Calculated properties

Within harmonic transition-state theory on rev-vdW-DF2, the reaction Ni(CH2CHCH2)(Cp)* → Ni(CH2CHCH2)* + (Cp)* on Ni/Si-terminated NiSi(111) precovered with 5.2 Cl per nm² (surface cell area 1.16 nm²) (remark: this method missed its lab check on clean surfaces' barriers; the saddle has no imaginary mode on a rigid slab; the layer rearranges into a higher form than its reference, and a lower one may exist; the search may have missed a lower arrangement of the layer; DFT didn't follow the whole path; may be too fast, as any rise to the separated fragments isn't counted) is found to have a log10 of the forward rate constant in s⁻¹ (200 °C) of 4.3, a log10 of the forward rate constant in s⁻¹ (300 °C) of 5.4, a log10 of the forward rate constant in s⁻¹ (400 °C) of 6.2 and a log10 of the reaction probability per collision from the gas (300 °C, if the layer doesn't block it) of -6.0.
Al(iPr-amd)I adsorbed on Al/Cu-terminated θ-CuAl2(101) (iPr-amd: N,N'-diisopropylacetamidinate) was studied in optB88-vdW//rev-vdW-DF2 (remark: the same calculation in rev-vdW-DF2 missed its lab check), where its formation energy (against Al(s), CH4(g), NH3(g), HI(g) and H2(g)) equals 2.82 eV.
Within PBEsol on HSE06 geometries, a C substitutional on O paired with a C substitutional on O (C_O–C_O) in α-alumina (R-3c, #167) (charge +1, spin 1/2, about C1 symmetry, nucleus: Al with 5 O at 1.83 to 2.06 Å and 1 C at 2.09 Å, 2.09 Å from the atom with the most spin) (remark: the isotropic part lacks core polarization) is found to have an isotropic ²⁷Al hyperfine coupling a of 141 MHz and an axial ²⁷Al hyperfine coupling b (A∥ = a + 2b) of 10.5 MHz.
A Ge substitutional paired with a Mg substitutional (Ge_C–Mg_C) in diamond (carbon) (charge -1, spin 1/2, about Cs symmetry, nucleus: C with 4 C at 1.51 to 1.55 Å, 4.37 Å from the atom with the most spin, mean of 2 alike) was studied in HSE06, where its principal ¹³C hyperfine value (smallest in size) equals 14.4 MHz, its principal ¹³C hyperfine value (middle in size) equals 14.7 MHz, its principal ¹³C hyperfine value (largest in size) equals 18.2 MHz and its core-polarization part of the isotropic ¹³C hyperfine coupling equals -0.59 MHz.
Ru(acac)2(CO)2 adsorbed on Al-terminated RuAl(100) (acac: acetylacetonate) was studied in rev-vdW-DF2, where its shortest bond from adsorbate C to surface Al equals 2.11 Å and its longest Ru-O bond length within the adsorbate equals 2.27 Å.
Within ωB97M-V/SMD//B3LYP-D4, the cleavage of the W–O bond by H₃PO₄ in water for the WO₂(OH)-OWO₂OH cluster model of WO₃ (no extra explicit H2O, [etchant] = 1 M, pathway where the new group coordinates to the metal first) (remark: this method missed its lab check; rough, as its top isn't a saddle; the metal has fewer neighbors than in many solids, so may react far more easily than its film; the metal may hold too few waters; ωB97M-V's barriers on metals are below measured ones; forms with a further bridge, which can be much lower, were left out) is found to have a Gibbs energy barrier at 25 °C (largest rise from the reactants or any minimum reached first) of 31.7 kJ/mol and a log10 of the Eyring rate per bond in s⁻¹ (25 °C, 1 mol/L of etchant) of 7.2.
Within rev-vdW-DF2, the reaction Ru(cymene)(tmm)* → Ru(cyclo[C(CH(CH3)2)CHCHC(CH2)CHCH])(tmm)* + H* on Ru(0001) precovered with 1.9 tmm per nm² (1.59 nm² cell, cymene: p-cymene, tmm: trimethylenemethane) (remark: this method missed its lab check on clean surfaces' barriers; the barrier may be too high, as the path starts above the reactants' lowest state; any barrier to entering the layer is left out) is found to have an energy of the transition state relative to the gas-phase reactant of -0.29 eV.
Within HSE06, an O vacancy with added H and F near the interface of SiO2 on Si0.75Ge0.25(001) strained to Si (depth in Si₀.₇₅Ge₀.₂₅ = 0.3 Å, relative to interface 1) (remark: one site in one model) is found to have a net spin moment (charge state +2) of 0.00 μB.
Within LAK on r2SCAN geometries, chlorine-doped anatase TiO₂ (I41/amd), 3.12% O-site substitution, 1.8×10²¹ cm⁻³ (dopants neutral and periodically arranged, cell fixed at undoped r2SCAN, Wyckoff site symmetry m, no SOC) (remark: the same calculation in HSE06 missed its lab check) is found to have a calculated change in the band gap (undoped host with as many electrons in jellium) of 0.086 eV, an optical effective mass (undoped host with as many electrons in jellium) of 1.14 m_e and a unscreened plasma energy (undoped host with as many electrons in jellium) of 1.49 eV.
Within LAK on r2SCAN geometries, an O atom (bonded to 3 Ga and 1 Zn; 3.79 Å from the defect) at interstitial H (charge +1; as a hydroxyl; nearest metals Ga at 2.3 Å, Zn at 2.6 Å, Zn at 2.6 Å, Ga at 3.1 Å and Zn at 3.1 Å) in amorphous Ga-Zn oxide (Ga:Zn = 2:1) (remark: such values missed their lab check; a learned potential made the glass; the sign means little, as η is near 1) is found to have a quadrupole coupling C_Q of ¹⁷O of 2.33 MHz.
rock-salt AlN co-doped with 16.7 at.% Li and 16.7 at.% Ta (cation basis) (fully relaxed, single Al₃₂Li₈Ta₈N₄₈ SQS) was studied in r²SCAN (remark: the same calculation in r2SCAN+rVV10 missed its lab check), where its energy relative to the wurtzite phase equals 23.6 meV per formula unit.
Within HSE06 ΔSCF on r2SCAN+rVV10 geometries, a C atom (bonded to 2 H, N and C) of intact adsorbed (3-dimethylaminopropyl)dimethylindium on amorphous InGaZnO4 with 6.9 OH per nm² (coverage 0.86 per nm²) (remark: its lab check passed, but had no case like this; one small patch, and a learned potential made the glass; the surface is metastable, as it has a lower form; partly dissociated, with a bond stretched by over 18%; a bond of the surface opens) is found to have a core-level C 1s binding energy (from the vacuum level of the adsorbate-free surface, calibrated to one measured line) of 290.44 eV.
Within HISS, a Mg substitutional on Hf paired with a missing O atom (Mg_Hf–v_O) in ordered Hf₀.₅Zr₀.₅O₂ (Pc, #7) (on the O sublattice with 2 Hf and 1 Zr neighbours, average bond length 2.11 Å, total magnetization 1 μB for q = -1 and 0 μB for q = -2, in a metastable structure at q = -2) (remark: such values missed their lab check) is found to have a relaxation energy (charge -1, from the geometry of charge -2) of 1.05 eV, a Huang Rhys factor (charge -1, from the geometry of charge -2) of 28, an effective phonon energy (charge -1, along the -1/-2 configuration coordinate) of 32 meV, a relaxation energy (charge -2, from the geometry of charge -1) of 0.92 eV, a Huang Rhys factor (charge -2, from the geometry of charge -1) of 25 and an effective phonon energy (charge -2, along the -1/-2 configuration coordinate) of 30 meV.
Within rev-vdW-DF2, an atom of chlorine bound to the silicon-terminated (10-12) face of NbSi₂ already covered with 7.8 CH₃ units per square nanometer (surface cell area 1.53 nm²) (remark: the surface itself rearranges; may include a further rebuilding of the surface) is found to have a shortest bond from adsorbate Cl to surface Nb of 2.63 Å.
A Mg substitutional on Hf paired with a Sn substitutional on Hf (Mg_Hf–Sn_Hf) in monoclinic hafnium oxide (charge -1, spin 1/2, about C1 symmetry, nucleus: Hf with 7 O at 2.03 to 2.21 Å, 2.17 Å from the atom with the most spin) was studied in HSE06 (remark: this charge is never the stable one; the isotropic part lacks core polarization), where its isotropic ¹⁷⁷Hf hyperfine coupling a equals -19.6 MHz and its axial ¹⁷⁷Hf hyperfine coupling b (A∥ = a + 2b) equals -0.86 MHz.
Within LAK on r2SCAN geometries, an H atom (neighbours In at 1.83 Å (which has 5 O), In at 2.07 Å (5 O), In at 2.29 Å (4 O); nearest O at 2.50 and 2.61 Å; H at 2.20 Å) at an O vacancy holding two H (charge 0; as two H on metals; the missing O was bonded to 3 In and 1 Zn; nearest metals Zn at 1.9 Å, In at 2.1 Å, In at 2.2 Å, In at 2.8 Å and In at 3.0 Å) in amorphous InZnO_x (In/Zn = 1/1) (remark: such values missed their lab check, which had only other elements; a learned potential made the glass) is found to have a quadrupole coupling C_Q of ²H of 0.045 MHz and a field-gradient asymmetry η of 0.74.
A Mo substitutional on Sn (Mo_Sn) in rutile tin dioxide (μ_tot(q = +1) = 1 μB, μ_tot(q = 0) = 2 μB) was studied in HSE06 (remark: such energies were too low in their lab check), where its vertical photoionization energy (electron release from charge 0) equals 1.03 eV and its vertical emission energy if radiative (hole capture at charge 0) equals 1.83 eV.
Within HISS, a Ge DB (O_3 back-bonds) with added F near the GeO₂/Ge(111) interface (at a depth of 5.9 Å in amorphous GeO₂ from interface 2) (remark: one site in one model; its depth differs with its charge; the site was built around H, so may be tight; a lower structure may be missing; not checked against measurements) is found to have a binding energy (positive if bound) relative to a free F atom (Fermi level at the VBM of Ge) of 4.92 eV and a binding energy (positive if bound) relative to a free F atom (Fermi level at mid-gap of Ge) of 5.39 eV.
Within one-shot HSE06 on r2SCAN+rVV10 orbitals and geometries, an unsupported 3-cation-layer (100) slab cleaved from ferroelectric o-ZrO₂ (Pca21) (polar axis along c, clean surfaces) (remark: this method missed its lab check; it may have no barrier to the lower form; only metastable; the k-mesh can miss a band edge) is found to have an ionisation energy (from the bulk band edge, face with the higher vacuum level) of 8.61 eV and an ionisation energy (from the bulk band edge, face with the lower vacuum level) of 8.37 eV.
A C substitutional on In (C_In) in zinc-blende indium phosphide (F-43m, #216) (q = -1, C relaxed off-site, no electron–phonon scattering, defect density 1e20 cm⁻³) was studied in r2SCAN + T-matrix and Boltzmann transport (remark: this method missed its lab check on dopants that give free carriers; the defect's scattering is probably a little low; rough, as its electronic state depends on the k-points), where its lattice thermal conductivity at 200 K equals 26.5 W/(m K), its lattice thermal conductivity at 400 K equals 15.7 W/(m K) and its lattice thermal conductivity at 600 K equals 11.4 W/(m K).
The etch step (*N)2(*NH)Si(OH) + H2O(g) → (*N)(*NH)Si(OH)2 + *NH (H2O breaking the Si-N back bond (to *N), with a neighbouring group of the surface as the proton's relay) on a-Si₃N₄ surface model with 4.3 NH₂ sites and 4.3 NH sites per nm² (at the silicon atom that originally has one 1.64 Å Si-O bond and 1.71, 1.79 and 1.86 Å Si-N bonds, losing the 1.86 Å bond, 1.16 nm² per cell) was studied in r2SCAN+rVV10 (remark: its edge-sharing tetrahedra may be unusually reactive; one patch of a glass that a learned potential made; one site of one small amorphous model; the surface is metastable, as it has a lower form), where its length of the new Si-O bond in the product equals 1.66 Å, its length of the new N-H bond in the product (shorter of two) equals 1.02 Å and its length of the new N-H bond in the product (longer of two) equals 1.02 Å.
the reaction Mo(CO)6(g) + N2H4(g) → MoN(s) + 6 CO(g) + 1/2 H2(g) + NH3(g) was studied in RPBE//rev-vdW-DF2 (remark: this method missed its lab check, putting depositions too far uphill), where its electronic reaction energy equals 2.90 eV, its reaction free energy with each gas at 1 bar (200 °C) equals -1.25 eV, its reaction free energy with each gas at 1 bar (300 °C) equals -2.01 eV and its reaction free energy with each gas at 1 bar (400 °C) equals -2.76 eV.
RhCl₃ adsorbed on the Si-terminated (011) surface of MnP-type RhSi (axes b < a < c) with 7.6 Cl per nm² adsorbed beforehand (surface cell area 1.58 nm²) was studied in rev-vdW-DF2 (remark: this method missed its lab check on clean surfaces; the layer rearranges into a higher form than its reference, and a lower one may exist; an adsorbed state may be short-lived), where its adsorption energy (negative if bound) equals -2.71 eV.
A Mg substitutional on Si paired with K in an interstitial position (Mg_Si–Kᵢ) in alpha-quartz silica (charge 0, spin 1/2, about C1 symmetry, nucleus: O with 2 Si at 1.62 Å, 2.54 Å from the atom with the most spin) was studied in PBEsol on HSE06 geometries (remark: HSE06, which gave the structure, may spread the hole too far), where its isotropic ¹⁷O hyperfine coupling a equals -5.39 MHz, its axial ¹⁷O hyperfine coupling b (A∥ = a + 2b) equals -10.3 MHz, its quadrupole coupling eQVzz/h of ¹⁷O equals -4.61 MHz and its net spin on the atom (in its Voronoi cell) equals 0.060 electrons.
Fe in an interstitial position (Feᵢ) in wurtzite beryllium oxide (μi = μi(pure element) for every species) was studied in HSE06 (remark: a lower state may be missing; not converged with the cell's size; a hybrid suits this metal reservoir poorly; not checked against measurements), where its formation energy with Fermi level at valence band top (charge -2) equals 25.93 eV.
An O atom (bonded to 3 In; 3.34 Å from the defect) at interstitial H (charge +1; as a hydroxyl; nearest metals In at 2.6 Å, In at 2.7 Å, In at 2.8 Å, In at 2.9 Å and In at 3.0 Å) in amorphous In-Zn oxide (In:Zn = 5:1) was studied in HSE06 on r2SCAN geometries (remark: such values missed their lab check; a learned potential made the glass), where its quadrupole coupling C_Q of ¹⁷O equals 5.93 MHz.
Within PBEsol + Landauer transport, the Mn-doped Σ11(113)[1-10] symmetric tilt grain boundary in bcc Mo (sitting substitutionally on Mo positions, solute excess counted as 1.01 solute atoms per nm²) (remark: the same calculation in r2SCAN missed its lab check on pure metals' clean boundaries; what a magnetic solute adds depends strongly on the functional; the functionals differ on the solute's moment; may not be converged; its magnetic state is unsure) is found to have a specific resistance of one spin channel alone (spin up) of 1.67 fΩ m² and a specific resistance of one spin channel alone (spin down) of 1.67 fΩ m².
the reaction (Cp)* → cyclo[CCHCHCHCH]* + H* on Si-terminated NiSi2(111) precovered with 15.6 Si per nm² (surface cell area 1.15 nm²) was studied in rev-vdW-DF2 (remark: the barrier may be too high, as the path starts above the reactants' lowest state; the surface itself rearranges), where its C-H distance in the transition state (breaking bond) equals 1.67 Å, its magnitude of the transition state's imaginary frequency (rigid slab) equals 959 cm-1, its net Bader charge on the adsorbate in the transition state equals -1.18 e and its zero-point correction to the forward barrier equals -0.20 eV.
Within HSE06, O vacancy with 2 added H atoms near the monoclinic HfO₂(001)/amorphous SiO₂ interface (at a depth of 6.2 Å in amorphous SiO₂ from interface 1) (remark: one site in one model; includes a wider rearrangement of the stack; its depth differs with its charge; not checked against measurements) is found to have a binding energy (positive if bound) relative to 2 free H atoms (charge +2 before and after) of 1.88 eV.
Within r²SCAN, an O vacancy holding one H in amorphous In-Ti oxide (In:Ti = 5:1) (q = -1, H bound to 3 In at 1.93/2.01/2.37 Å, closest H···O contact 2.51 Å) (remark: a learned potential made the glass; this method's wavenumbers just missed their lab check) is found to have a highest harmonic wavenumber of H of 1163 cm-1 and a Bader charge of H of -0.48 e.
Within r²SCAN, a near-interface Si vacancy, HfO₂/SiO₂ on (110) Si (4.4 Å into the Si from interface 4, the lower (110) face of Si against SiO2, at a site bonded to 4 Si) (remark: one site in one model; a nearby site is lower; a lower state of another sort isn't counted; a broken-symmetry spin state; the same calculation in HSE06 missed its lab check) is found to have a transition level above valence band of Si (0/-1) of 0.49 eV.
Within rev-vdW-DF2, an ordered monolayer of the alkyne C8H6 (R-C≡CH → RCC* + ½ H2, R = phenyl) on clean NiAl(110) (3.46 molecules per square nanometre, with 2 in the computational cell) is found to have a mean number of bonds to the surface of 5 per molecule, a mean bond length from the molecule's C to the surface's Ni of 1.98 Å and a mean bond length from the molecule's C to the surface's Al of 2.28 Å.